Calculated properties

AlN (space group Pa-3) by WC (remark: doubtful: it includes the strain energy of another functional's geometry) => energy relative to wurtzite 406.9 meV/atom
NaCl-type gallium nitride by RPBE (remark: doubtful: it includes the strain energy of another functional's geometry) => energy relative to wurtzite 491.6 meV/atom